MACE-MPA-0 (machine-learned potential) predicts that SnTaO$_3$(100) surface [C2] (10.3 Å thick film) has a γ$_{surf}$ of 0.53 J m-2. r2SCAN gives CsCl-type LuCd(110) surface [Pm$\bar{3}$m] (12.8 Å thick film) a workfunction of 3.92 eV.